Calculated properties

formula	symmetry	case	functional	remark	result	measured
BTO	C222_1	H-for-O substitution (site 5 of 5), 1 in 18	MS1	-	calculated width of the largest electronic gap close to EF 2.400 eV; calculated occupied-unoccupied gap 0.000 eV	undoped BaTiO3 (tetragonal, P4mm): band gap 3.26 eV (298 K)
Ti4Ag7Au	I4mm	-	r2SCAN	-	calculated density 9.174 g cm⁻³; average nearest-neighbour interatomic distance 2.844 angstrom; a 4.059 angstrom; cell parameter along the c axis 25.13 angstrom; avg. distance from Ag to its 12 NNs 2.915 angstrom; avg. distance from Au to its 12 NNs 2.908 angstrom	-
(10-11) ilmenite zinc metastannate surface	-	17.5 Å film	HISS	doubtful: it includes the strain energy of another functional's geometry	specific surface energy 1.89 J m-2	-
Hf6C3N2O	P-1	-	BEEF-vdW	-	near-Fermi-level density of states (DOS, window half-width ≈ 0.4 eV) 0.231 states/eV per atom	-
Sc2IrNi2Pt	C2/m	-	LDA (VWN)	-	near-Fermi-level density of states (DOS, window half-width ≈ 0.4 eV) 0.886 states/eV per atom	-
Lu5Ga3O	Fmmm	neutral Lu vacancy (4-fold site), 36-atom cell, from the pure elements	SevenNet-0 (machine-learned potential)	-	ΔEf 1.39 eV	-
(0 1 0) V5Ru6Zn surface	Cmmm	6.3 Å film	HSE06	doubtful: it includes the strain energy of another functional's geometry	specific surface energy 3.07 J m-2	-
TiCu2Al	Fm-3m	-	r2SCAN	-	near-Fermi-level density of states (DOS, window half-width ≈ 0.4 eV) 0.422 states/eV per atom	-
Ni2Cu	I41/amd	(001) surface, 15.7 Å film	r2SCAN	doubtful	near-EF spin polarization -63.03 %	-
calcium orthostannate	Imma	vanadium-for-Sn substitution, 1 in 4	TASK	-	net magnetic moment of the simulation cell (spin only) 1 Bohr magnetons; largest atomic spin magnetic moment 1.127 Bohr magnetons	-
TiIrGe	P-6m2	Ga substituting for Ge, 1 in 12	r2SCAN	-	energy of substitution -0.06 eV	-
TiMoS4	Cm	two-dimensional structure, 2 layers	BEEF-vdW	-	cleavage energy Ecl 0.25 J m-2	-
MgAlGaO4	Cm	-	r2SCAN	-	heat of formation -2.80 eV atom⁻¹	-
ZrNbW4	F-43m	Hf-for-W substitution, 1 in 16	PBEsol	-	energy of substitution 0.28 eV	-
Fe2AlSi	P4/mmm	-	PBEsol+DMFT	-	calculated energy gap 0.00 eV	-
Heusler ScCu2Ga	Fm-3m	(110) surface, 8.6 Å film	r2SCAN	-	near-Fermi-level density of states (DOS, window half-width ≈ 0.2 eV) 0.499 states/eV per atom	-
NbPt2	-	(110) film, about 10 Å thick, with Ta for the outermost Nb	GAM	-	near-Fermi-level density of states (DOS, window half-width ≈ 0.2 eV) 0.677 states/eV per atom	-
LaPt4Zn6	P-6m2	neutral Zn vacancy (12-fold site), 33-atom cell	r2SCAN	-	near-Fermi-level density of states (DOS, window half-width ≈ 0.4 eV) 0.347 states/eV per atom	-
(11-20) PtNi2Cu3 surface	P3m1	5.2 Å film	r2SCAN	-	magnetic moment per atom 0.28 μB per atom	-
(1 1 0) titanium monoboride surface	Pnma	5.4 Å film	r2SCAN	-	electron work function 3.83 eV	-
Hf2CrSi2	P4/mbm	(100) surface, 9.6 Å film	HSE06	doubtful	electron work function 3.67 eV	-
Rb2LiInF6	Fm-3m	Sr-for-Rb substitution, 1 in 8	PET-OMat-S (machine-learned potential)	-	energy of substitution -1.63 eV	-
CaZn3Ga	I4mm	In-for-Ga substitution, 1 in 5	MS0	doubtful: it includes the strain energy of another functional's geometry	energy of substitution 0.37 eV	-
(1 1 0) La2IrPd surface	P4/mmm	10.1 Å film	r²SCAN+SOC	doubtful: it includes the strain energy of another functional's geometry	specific surface energy 0.75 J m-2	-